DFT results

Ba2CuIrO6 (I4/mmm), 193Ir Mössbauer effect / DFT (r2SCAN) / Ir isomer shift relative to Ir metal 0.61 mm/s
Ba8IrZn2 (C2/m), 193Ir Mössbauer effect / r2SCAN+rVV10 / Ir isomer shift relative to Ir metal 3.39 mm/s
ZrIrCu2 (I4/mmm), 193Ir Mössbauer effect / DFT (r2SCAN) / Ir isomer shift relative to Ir metal 1.04 mm/s
GaIrSe3 (P21/m), 193Ir Mössbauer effect / r2SCAN+rVV10 / Ir isomer shift relative to Ir metal -0.93 mm/s